cubic ZnRhSc₂(110) slab (space group Fm3̄m, no. 225), 6.9 Å film / optB86b-vdW / work function Φ: 3.77 eV
orthorhombic Ga₃NAsSb(010) slab (space group Imm2, no. 44), 7.8 Å film / LDA / work function Φ: 4.12 eV
GaScY, (100)-oriented film, about 8 Å thick (on the ordered crystal's own axes), with Cd for the outermost Ga / PBEsol / work function Φ: 3.67 eV
PtCs₄O₄, (010)-oriented film, about 13 Å thick (on the ordered crystal's own axes), with Se for the outermost O / PBEsol / work function Φ: 3.80 eV
rhombohedral Ru₃Ta(0001) slab (space group R3̄m, no. 166), 21.9 Å film / r2SCAN / work function Φ: 4.58 eV
ordered NiSe₀.₅S₁.₅, P_{Se} in a sheet, 1 in 6 / r2SCAN (remark: doubtful) / work function Φ: 5.83 eV
monoclinic NiPt₂Ru₃(010) slab (space group Cm, no. 8), 4.1 Å film / r2SCAN (remark: doubtful) / work function Φ: 4.79 eV
rhombohedral Cu₂AgCo(112̄0) slab (space group R3m, no. 160), 3.9 Å film / r2SCAN / work function Φ: 4.35 eV
monoclinic MoVAs₄(010) slab (space group Cm, no. 8), 6.5 Å film / BEEF-vdW / work function Φ: 4.86 eV
orthorhombic Mo₆W₅V(001) slab (space group Immm, no. 71), 13.3 Å film / PBEsol / work function Φ: 4.74 eV
rhombohedral Au₄MgCa₂Sr(101̄0) slab (space group R3̄m, no. 166), 4.3 Å film / r2SCAN+D3(BJ)-ATM / work function Φ: 2.57 eV
orthorhombic Al₅NiPtBa(100) slab (space group Imm2, no. 44), 10.3 Å film / r2SCAN / work function Φ: 3.79 eV
monoclinic Ni₈Co₄Fe(001) slab (space group C2/m, no. 12), 10.1 Å film / PBEsol / work function Φ: 4.31 eV
trigonal Ni₂IrSb₆(101̄0) slab (space group P3̄1m, no. 162), 11.5 Å film / r2SCAN / work function Φ: 4.62 eV
Hf2TaSSe5, Nb substituting for Ta in a sheet, 1 in 5 / r2SCAN / work function Φ: 5.02 eV
tetragonal Cu₂PdY₃(110) slab (space group P4/mmm, no. 123), 4.9 Å film / mBEEF / work function Φ: 3.08 eV
orthorhombic VAl₂O₅(001) slab (space group Cmcm, no. 63), 14.3 Å film / r2SCAN+D3(BJ)-ATM / work function Φ: 5.70 eV
Al₂LaGe₂, (112̄0)-oriented film, about 8 Å thick, with Y for the outermost La / PBEsol / work function Φ: 3.92 eV
ScRu2CoGa4 (space group R-3m), (11-20) surface, 8.5 Å film / PBEsol / work function Φ: 4.52 eV
PtAg2Cu4 (space group R3m), (11-20) surface, 5.4 Å film / PBEsol / work function Φ: 4.58 eV
monoclinic Pt₄Rh₃Ru₂(100) slab (space group C2/m, no. 12), 21.8 Å film / HSEsol / work function Φ: 5.12 eV
tetragonal PbYb(110) slab (space group P4/mmm, no. 123), 5.0 Å film / HISS / work function Φ: 2.83 eV
tetragonal RhLaGe(110) slab (space group I4₁md, no. 109), 6.1 Å film / HISS+SOC / work function Φ: 2.47 eV
hexagonal Al₃Co₂Ti₃(101̄0) slab (space group P6̄2m, no. 189), 11.6 Å film / HSE06 / work function Φ: 4.11 eV
orthorhombic Pd₅Co(100) slab (space group Cmmm, no. 65), 7.6 Å film / r2SCAN / work function Φ: 4.92 eV
tetragonal Cu₄Mo(110) slab (space group I4/mmm, no. 139), 5.4 Å film / SG4 / work function Φ: 4.39 eV
hexagonal NiRu₃(112̄0) slab (space group P6̄m2, no. 187), 4.0 Å film / EV93 / work function Φ: 3.81 eV
Au3Al2 (space group R-3m), (10-11) surface, 10.5 Å film / LDA / work function Φ: 4.62 eV
TaRh, (001) film, about 11 Å thick ({0001} on the underlying hexagonal axes) / PBEsol / work function Φ: 4.56 eV
tetragonal In₂AuNi₂(100) slab (space group P4/mbm, no. 127), 10.3 Å film / HSE06 / work function Φ: 4.15 eV
monoclinic ZrInAgTe₃(010) slab (space group P2₁/m, no. 11), 6.1 Å film / LDA / work function Φ: 4.93 eV
tetragonal Bi₂CoLa₄(100) slab (space group I4/mmm, no. 139), 9.9 Å film / SOGGA / work function Φ: 2.84 eV